First-principles data

Compound; System; Method; Remark; Energy gain on adsorption of an isolated atom, E(slab) + E(free atom) − E(adatom/slab) [eV]
a single Mg adatom on bare Si(100), with buckled dimers (p(2×2)); unreacted with the surface; r2SCAN+rVV10; "this method missed its lab check; may include a change of the surface itself"; 2.23